First-principles data

Compound & Case & Method & Remark & Result \\
\hline
gaseous ZrF4 & name: zirconium tetrafluoride & r2SCAN-D4//ωB97X-D3(BJ) & not checked against measurements & AIE 13.46 eV; adiabatic electron affinity (AEA) 0.57 eV; VDE (anion) 1.83 eV \\
gaseous MnF3 & name: manganese trifluoride & PBE0-D3(BJ)//ωB97X-D3(BJ) & not checked against measurements & AIE 11.71 eV; EA (vertical) 2.28 eV; adiabatic electron affinity (AEA) 3.31 eV; VDE (anion) 4.59 eV \\
gaseous C6H4NO2 (SMILES O=[N+]([O-])c1[c]cccc1) & - & ωB97M-V//ωB97X-D3(BJ) & not checked against measurements & adiabatic IE with rearrangement upon ionization 7.51 eV \\
gaseous AsMe2 & name: dimethylarsenic & CCSD(T)//ωB97X-D3(BJ) & - & AIE 7.86 eV \\
gaseous CrO2Br2 & name: dibromodioxochromium & CCSD(T)//ωB97X-D3(BJ) & not checked against measurements; a large triples correction; spin-contaminated & adiabatic IE with rearrangement upon ionization 11.32 eV; adiabatic electron affinity (AEA) 3.66 eV; VDE (anion) 3.81 eV \\
gaseous RuCl2(CO) & name: carbonyldichlororuthenium & ωB97M-V//ωB97X-D3(BJ) & not checked against measurements; a ground state's spin is unsure & AIE 9.28 eV \\
gaseous BH2(NH2) & name: aminoborane & ωB97M-V//ωB97X-D3(BJ) & not checked against measurements & AIE 10.43 eV \\
gaseous ZrO & name: zirconium monoxide & B2GP-PLYP-D3(BJ)//ωB97X-D3(BJ) & this method's mean absolute error is over its lab check's limit; a ground state's spin is unsure & AIE 6.76 eV \\
gaseous SiH3 & name: silyl radical & r2SCAN-D4//ωB97X-D3(BJ) & - & AIE 8.34 eV \\
gaseous Co(chd) & name: (1,3-cyclohexadiene)cobalt & ωB97M-V//ωB97X-D3(BJ) & not checked against measurements; a ground state's spin is unsure & AIE 5.52 eV \\
gaseous Ga(CH2SiMe3)Cl2 & name: dichloro(trimethylsilylmethyl)gallium & r2SCAN-D4//ωB97X-D3(BJ) & not checked against measurements & AIE 9.11 eV; adiabatic electron affinity (AEA) 1.33 eV; VDE (anion) 2.42 eV \\
gaseous TiCl3 & name: titanium trichloride & PBE0-D3(BJ)//ωB97X-D3(BJ) & not checked against measurements & AIE 8.98 eV; EA (vertical) 1.63 eV; adiabatic electron affinity (AEA) 2.04 eV; VDE (anion) 2.53 eV \\
gaseous Ni(NH3) & name: amminenickel & CCSD(T)//ωB97X-D3(BJ) & not checked against measurements; a ground state's spin is unsure & AIE 5.76 eV; adiabatic electron affinity for forming the anion as weakly bound fragments 0.62 eV \\
gaseous GeF3I & name: trifluoroiodogermane & r2SCAN-D4//ωB97X-D3(BJ) & not checked against measurements & AIE 10.58 eV; adiabatic electron affinity (AEA) 2.19 eV \\
gaseous C2F & name: fluoroethynyl radical & PBE0-D3(BJ)//ωB97X-D3(BJ) & - & AIE 11.06 eV \\
gaseous OsO2 & name: osmium dioxide & CCSD(T)//ωB97X-D3(BJ) & not checked against measurements & AIE 9.85 eV; EA (vertical) 2.62 eV; adiabatic electron affinity (AEA) 2.91 eV \\
gaseous GaEt3 & name: triethylgallium (TEGa) & PBE0-D3(BJ)//ωB97X-D3(BJ) & not checked against measurements & AIE 7.77 eV \\
gaseous GaH2(thf) & name: dihydrido(tetrahydrofuran)gallium & ωB97M-V//ωB97X-D3(BJ) & not checked against measurements & AIE 5.19 eV \\
gaseous Rh(CO)(PH3) & name: carbonyl(phosphine)rhodium & CCSD(T)//ωB97X-D3(BJ) & not checked against measurements; a ground state's spin is unsure & AIE 7.03 eV \\
gaseous BCl2(NHtBu) & name: (tert-butylamino)dichloroborane & PBE0-D3(BJ)//ωB97X-D3(BJ) & not checked against measurements & AIE 9.14 eV \\
gaseous tBuBr & name: tert-butyl bromide & ωB97M-V//ωB97X-D3(BJ) & not checked against measurements & adiabatic ionisation potential (AIP) for forming the cation as weakly bound fragments 9.36 eV; adiabatic electron affinity for forming the anion as weakly bound fragments 0.62 eV; VDE of the anion (dissociated into weakly bound fragments) 3.14 eV \\
gaseous MoO2Cl(NEt2) & name: chloro(diethylamido)dioxomolybdenum & ωB97M-V//ωB97X-D3(BJ) & not checked against measurements; the ion is at best metastable & AIE 8.81 eV \\
gaseous ZrF(OH) & name: fluoro(hydroxo)zirconium & PBE0-D3(BJ)//ωB97X-D3(BJ) & not checked against measurements; a ground state's spin is unsure & AIE 6.67 eV; EA (vertical) 0.64 eV; adiabatic electron affinity (AEA) 0.67 eV \\
gaseous YCl3(C2H4) & name: trichloro(ethylene)yttrium & PBE0-D3(BJ)//ωB97X-D3(BJ) & not checked against measurements; DFT may falsely share the charge between the ion's pieces & adiabatic ionisation potential (AIP) for forming the cation as weakly bound fragments 9.79 eV \\